Simulation summary

harmonic free energies on r2SCAN+rVV10//rev-vdW-DF2 gives NH3 adsorbed on Ir(100) (slab area 1.19 × 10⁻¹⁴ cm² per cell) (remark: rough, and ignores reactions) an equilibrium surface coverage at 200 °C under 10 Pa of NH3 of 3.4 per nm², an equilibrium surface coverage at 300 °C under 10 Pa of NH3 of 0.8 per nm² and an equilibrium surface coverage at 400 °C under 10 Pa of NH3 of 0.0 per nm².